DFT results

[GW (G0W0@r2SCAN)] MgVO₃ in Cmcm, vanadium-site molybdenum, 1 in every 6 substituted (remark: doubtful): calculated max. energy gap near EF = 2.729 eV
[PBEsol] YZr₂N₃ in P3̄m1, zirconium-site scandium, 1 in every 8 substituted: electronic DOS in a window of about ±0.4 eV centered on the Fermi energy = 0.261 states/eV per atom